Computed values

According to rev-vdW-DF2, the loss of one H atom from adsorbed CH₂NH₂ to the W(110) surface, leaving CHNH₂* and H* (remark: not checked against measurements) has a reaction energy for separately adsorbed reactants and products of -0.42 eV.
At the r²SCAN-D4//ωB97X-D3(BJ) level, the gas-phase dissociation ZnClI → ZnI + Cl (remark: not checked against measurements) shows a bond dissociation energy at 0 K of 4.29 eV.
According to r²SCAN + T-matrix and Boltzmann transport, an Oᵢ center in GaAs (N_defect = 1e20 cm^-3, charge state -2, free-carrier scattering omitted) (remark: this method missed its lab check on dopants that give free carriers; the defect's scattering is probably a little low) has a mean phonon-defect scattering rate τ⁻¹ at a frequency of 0.5 THz of 0.065 ns⁻¹, a mean phonon-defect scattering rate τ⁻¹ at a frequency of 1 THz of 1.2 ns⁻¹, a mean phonon-defect scattering rate τ⁻¹ at a frequency of 1.5 THz of 10 ns⁻¹, a mean phonon-defect scattering rate τ⁻¹ at a frequency of 2 THz of 84 ns⁻¹, a mean phonon-defect scattering rate τ⁻¹ at a frequency of 3 THz of 66 ns⁻¹ and a mean phonon-defect scattering rate τ⁻¹ at a frequency of 4 THz of 70 ns⁻¹.
At the HSE06+rVV10 on r²SCAN+rVV10 geometries level, single Na atom on freestanding 1H-MoSe₂ monolayer with one Se vacancy in the top Se layer (binding site reached from above, in-plane periodic sheet, 80 atoms per cell excluding the adatom) shows a HOMO energy referenced to vacuum at the atom-bearing face of -5.05 eV and an E_LUMO vs. vacuum level on the side with the atom of -3.84 eV.